{"formula": "amorphous InGaZnO4 of low density (5.53 g/cm³)", "case": "O atom (bonded to 1 Ga and 2 Zn; 3.41 Å from the defect) at an O vacancy (charge +2; the missing O was bonded to 2 Ga and 2 Zn; nearest metals Zn at 2.1 Å, Ga at 2.3 Å, Ga at 2.4 Å, Zn at 2.4 Å and Ga at 2.9 Å)", "xc": "r²SCAN", "remark": "not checked against measurements; a learned potential made the glass; without the cell's charged background, about 0.2 eV higher per unit of positive charge; with the core hole its sign may differ", "initial-state O 1s binding-energy shift (relative to its element's mean in the defect-free film) [eV]": 0.03, "initial-state O 1s binding-energy shift (relative to the same atom without the defect) [eV]": 0.58}